Simulation summary

Within DFT-PBE, PbSSeSn (space group P4/mmm) is found to have a mass density of 6.622 g/cm^3, an average nearest-neighbour interatomic distance of 3.011 Å, a lattice parameter a of 4.258 Å, a c lattice constant of 6.044 Å and a S–neighbour distance averaged over the 6 closest atoms of 3.014 Å. Cd4MgN4Zn (space group P4/nmm) (2/2 SL) was studied in DFT-PBEsol, where its mass density equals 6.715 g/cm^3, its average nearest-neighbour interatomic distance equals 2.092 Å, its lattice parameter a equals 3.380 Å, its c lattice constant equals 25.78 Å, its Zn–neighbour distance averaged over the 2 closest atoms equals 1.836 Å and its Mg–neighbour distance averaged over the 2 closest atoms equals 1.958 Å. Ni2MnFe (space group P-6m2) (2 + 2 superlattice) was studied in DFT-PBEsol, where its mass density equals 9.050 g/cm^3, its average nearest-neighbour interatomic distance equals 2.440 Å, its lattice parameter a equals 2.453 Å, its c lattice constant equals 16.07 Å, its Fe–neighbour distance averaged over the 12 closest atoms equals 2.466 Å and its Mn–neighbour distance averaged over the 12 closest atoms equals 2.445 Å. Within DFT-PBEsol, MnFeW2Si4 (space group Pmm2) (1 + 1 superlattice) is found to have a mass density of 9.421 g/cm^3, an average nearest-neighbour interatomic distance of 2.395 Å, a lattice parameter a of 3.062 Å, a length of lattice vector b of 3.930 Å, a c lattice constant of 8.652 Å and a Mn–neighbour distance averaged over the 7 closest atoms of 2.482 Å. Within DFT-PBEsol, GeO4V (space group P-421m) (2/2 SL) is found to have a mass density of 5.405 g/cm^3, an average nearest-neighbour interatomic distance of 1.902 Å, a lattice parameter a of 4.430 Å, a c lattice constant of 5.873 Å, a V–neighbour distance averaged over the 6 closest atoms of 1.917 Å and a Ge–neighbour distance averaged over the 6 closest atoms of 1.904 Å. InN2Y (space group R-3m) was studied in DFT (LDA), where its mass density equals 7.383 g/cm^3, its average nearest-neighbour interatomic distance equals 2.351 Å, its lattice parameter a equals 3.380 Å, its c lattice constant equals 15.80 Å and its In–neighbour distance averaged over the 6 closest atoms equals 2.349 Å. Within rev-vdW-DF2, Mo2SeTe7W2 (space group Pm) (1/1 SL) is found to have a mass density of 8.537 g/cm^3, an average nearest-neighbour interatomic distance of 2.688 Å, a lattice parameter a of 6.069 Å, a length of lattice vector b of 3.505 Å, a c lattice constant of 14.00 Å and a cell angle beta (conventional cell) of 90.03 degrees. Within DFT-PBE, LuZr (space group P-3m1) (4 + 4 superlattice) is found to have a mass density of 8.514 g/cm^3, an average nearest-neighbour interatomic distance of 3.239 Å, a lattice parameter a of 3.358 Å, a c lattice constant of 21.27 Å, a Lu–neighbour distance averaged over the 12 closest atoms of 3.374 Å and a Zr–neighbour distance averaged over the 12 closest atoms of 3.275 Å. Within DFT-r2SCAN, monoclinic HO2Y is found to have a mass density of 4.590 g/cm^3, an average nearest-neighbour interatomic distance of 1.616 Å, a lattice parameter a of 4.305 Å, a length of lattice vector b of 3.636 Å, a c lattice constant of 5.960 Å and a cell angle beta (conventional cell) of 109.0 degrees. MoSTe (space group P63mc) was studied in PBE+D3(BJ), where its mass density equals 6.980 g/cm^3, its average nearest-neighbour interatomic distance equals 2.515 Å, its lattice parameter a equals 3.317 Å, its c lattice constant equals 12.76 Å and its Te–neighbour distance averaged over the 3 closest atoms equals 2.714 Å. AlCo4Fe2Zn (space group P4/mmm) (2/2 SL) was studied in DFT-PBEsol, where its mass density equals 8.233 g/cm^3, its average nearest-neighbour interatomic distance equals 2.423 Å, its lattice parameter a equals 3.945 Å, its c lattice constant equals 11.40 Å, its Al–neighbour distance averaged over the 8 closest atoms equals 2.425 Å and its Zn–neighbour distance averaged over the 8 closest atoms equals 2.442 Å. Within DFT-PBEsol, AlC2CdNi6 (space group P4/mmm) (1/1 SL) is found to have a mass density of 8.008 g/cm^3, an average nearest-neighbour interatomic distance of 2.028 Å, a lattice parameter a of 3.763 Å, a c lattice constant of 7.549 Å, an Al–neighbour distance averaged over the 12 closest atoms of 2.586 Å and a Cd–neighbour distance averaged over the 12 closest atoms of 2.745 Å.